L12 Al3Sc(111) / about 5 Å of melt-quenched TaN / L12 Al3Sc(111) junction, the lowest in energy of 3 small samples, listed from the bottom up, close-packed rows parallel, the two leads aligned | PBEsol (remark: the same calculation in r2SCAN missed its lab check; a learned potential made the glass; the film has reacted with the leads) | rigid work of separation (at the weakest rigid cut): 2.77 J/m² | rigid work of separation (between the lower Al3Sc and the TaN): 4.46 J/m² | rigid work of separation (between the TaN and the upper Al3Sc): 4.63 J/m²
C11b MoSi2(110) / about 10 Å of melt-quenched TaN / C11b MoSi2(110) junction, the lowest in energy of 3 small samples, listed from the bottom up, close-packed rows parallel | r2SCAN (remark: this method missed its lab check; a learned potential made the glass) | rigid work of separation (at the weakest rigid cut): 3.93 J/m² | relaxed work of separation (at the weakest rigid cut): 2.67 J/m² | rigid work of separation (between the lower MoSi2 and the TaN): 4.55 J/m² | rigid work of separation (between the TaN and the upper MoSi2): 3.93 J/m²
CsCl-type IrAl(110) / about 10 Å of melt-quenched TaN / CsCl-type IrAl(110) junction, mean of 3 small samples, listed from the bottom up, close-packed rows parallel | r2SCAN (remark: this method missed its lab check; a learned potential made the glass) | rigid work of separation (at the weakest rigid cut): 3.85 J/m² | relaxed work of separation (at the weakest rigid cut): 2.69 J/m²
the bcc W(110) / about 10 Å of melt-quenched Ti3SiN4 / bcc W(110) junction, mean of 3 small samples, listed from the bottom up, close-packed rows parallel | r2SCAN (remark: this method missed its lab check; a learned potential made the glass) | rigid work of separation (at the weakest rigid cut): 3.92 J/m² | relaxed work of separation (at the weakest rigid cut): 2.55 J/m²
bcc Mo(110) / about 10 Å of melt-quenched TaN / fcc Cu(111) junction, the lowest in energy of 3 small samples, listed from the bottom up, matched at 11:14 surface cells, strained by up to 1.7%, each crystal's close-packed rows turned from the last one's by 4° | PBEsol (remark: the same calculation in r2SCAN missed its lab check; a learned potential made the glass) | rigid work of separation (at the weakest rigid cut): 3.10 J/m² | relaxed work of separation (at the weakest rigid cut): 2.97 J/m² | rigid work of separation (between the lower Mo and the TaN): 5.51 J/m² | rigid work of separation (between the TaN and the upper Cu): 3.54 J/m²
hcp Ru(0001) / about 10 Å of melt-quenched W₂N / hcp Ru(0001) junction, the lowest in energy of 3 small samples, listed from the bottom up, close-packed rows parallel | RPBE (remark: the same calculation in r2SCAN missed its lab check; a learned potential made the glass) | rigid work of separation (at the weakest rigid cut): 4.23 J/m² | relaxed work of separation (at the weakest rigid cut): 3.70 J/m² | rigid work of separation (between the lower Ru and the W2N): 4.23 J/m² | rigid work of separation (between the W2N and the upper Ru): 4.77 J/m²
fcc aluminum(111) electrodes sandwiching roughly 10 Å of melt-quenched TiN, the lowest in energy of 3 small samples, listed from the bottom up, close-packed rows parallel, the two leads aligned | RPBE (remark: the same calculation in r2SCAN missed its lab check; a learned potential made the glass; the film has reacted with the leads) | rigid work of separation (at the weakest rigid cut): 1.34 J/m² | relaxed work of separation (at the weakest rigid cut): 1.32 J/m² | rigid work of separation (between the lower Al and the TiN): 6.18 J/m² | rigid work of separation (between the TiN and the upper Al): 3.94 J/m²
fcc rhodium(111) electrodes sandwiching roughly 15 Å of melt-quenched TaN, the lowest in energy of 3 small samples, listed from the bottom up, close-packed rows parallel, the two leads aligned | PBEsol (remark: the same calculation in r2SCAN missed its lab check; a learned potential made the glass) | rigid work of separation (at the weakest rigid cut): 3.91 J/m² | relaxed work of separation (at the weakest rigid cut): 3.74 J/m² | rigid work of separation (between the lower Rh and the TaN): 5.96 J/m² | rigid work of separation (between the TaN and the upper Rh): 6.29 J/m²
bcc-W(110)/WO₂/bcc-W(110) with a roughly 7 Å melt-quenched WO₂ layer, the lowest in energy of 3 small samples, listed from the bottom up, close-packed rows parallel | RPBE (remark: the same calculation in r2SCAN missed its lab check; a learned potential made the glass; the film has reacted with the leads) | rigid work of separation (at the weakest rigid cut): 1.71 J/m² | relaxed work of separation (at the weakest rigid cut): 0.30 J/m² | rigid work of separation (between the lower W and the WO2): 5.53 J/m² | rigid work of separation (between the WO2 and the upper W): 5.51 J/m²
the hcp Ru(0001) / about 15 Å of melt-quenched TiN / hcp Ru(0001) junction, the lowest in energy of 3 small samples, listed from the bottom up, close-packed rows parallel | RPBE (remark: the same calculation in r2SCAN missed its lab check; a learned potential made the glass) | rigid work of separation (at the weakest rigid cut): 2.77 J/m² | relaxed work of separation (at the weakest rigid cut): 1.58 J/m² | rigid work of separation (between the lower Ru and the TiN): 3.79 J/m² | rigid work of separation (between the TiN and the upper Ru): 3.49 J/m²
hcp Ru(0001) / about 10 Å of melt-quenched W₂C / hcp Ru(0001) junction, the lowest in energy of 3 small samples, listed from the bottom up, close-packed rows parallel | RPBE (remark: the same calculation in r2SCAN missed its lab check; a learned potential made the glass; the film has reacted with the leads) | rigid work of separation (at the weakest rigid cut): 4.57 J/m² | relaxed work of separation (at the weakest rigid cut): 3.99 J/m² | rigid work of separation (between the lower Ru and the W2C): 4.62 J/m² | rigid work of separation (between the W2C and the upper Ru): 4.91 J/m²